First-principles data

2H-Se2W, (0001)-plane biaxial strain: +0.5%
functional: GFN1-xTB (tight binding)
strain energy E_s: 0.593 meV atom⁻¹
average in-plane normal stress (+ tensile, − compressive): 0.985 GPa

hexagonal InMg5 (No. 189), (0001)-plane biaxial strain: +0.8%
functional: PET-MAD-S 1.6 (machine-learned potential)
strain energy E_s: 0.565 meV atom⁻¹
average in-plane normal stress (+ tensile, − compressive): 0.507 GPa

rhombohedral BiSb3Te6 (No. 160), (0001)-plane biaxial strain: -3%
functional: CHGNet 0.3.0+D3(BJ) (machine-learned potential)
strain energy E_s: 2.895 meV atom⁻¹
average in-plane normal stress (+ tensile, − compressive): -0.504 GPa

cubic Al3Bi4Ga (No. 215), (001)-plane biaxial strain: +1%
functional: PBEsol
strain energy E_s: 1.040 meV atom⁻¹
average in-plane normal stress (+ tensile, − compressive): 0.584 GPa

orthorhombic GeO6Si2 (No. 21), +2% uniaxial strain parallel to [001]
functional: PBEsol
strain energy E_s: 1.405 meV atom⁻¹
uniaxial tensile stress (negative in compression): 1.629 GPa

rutile F2Mg (No. 136), (001)-plane biaxial strain: +2%
functional: PBE
strain energy E_s: 3.959 meV atom⁻¹
average in-plane normal stress (+ tensile, − compressive): 3.244 GPa

monoclinic HfO5W (No. 6), (100)-plane biaxial strain: +4.5%
functional: PBEsol
strain energy E_s: 32.86 meV atom⁻¹
average in-plane normal stress (+ tensile, − compressive): 8.052 GPa

InGaAsSb (Pm), +3% shear strain between [100] and [010]
functional: PBE
strain energy E_s: 2.117 meV atom⁻¹
shearing stress (τ): 0.787 GPa

monoclinic BiSbSeTe2 (No. 6), +1.5% shear deformation between [010] and [100]
functional: PET-OMAD-S+D3(BJ) (machine-learned potential)
strain energy E_s: 0.472 meV atom⁻¹
shearing stress (τ): 0.348 GPa

monoclinic AlGaInP3 (No. 8), -0.5% uniaxial strain parallel to [010]
functional: GFN1-xTB (tight binding)
strain energy E_s: 0.174 meV atom⁻¹
uniaxial tensile stress (negative in compression): -0.461 GPa

alpha-Ga2O3 (No. 167), -1.5% uniaxial strain parallel to [1-100]
functional: LDA
strain energy E_s: 1.995 meV atom⁻¹
uniaxial tensile stress (negative in compression): -4.485 GPa

trigonal Al2GaInP4 (No. 156), (0001)-plane biaxial strain: +3%
functional: PET-OMat-S (machine-learned potential)
strain energy E_s: 19.17 meV atom⁻¹
average in-plane normal stress (+ tensile, − compressive): 4.381 GPa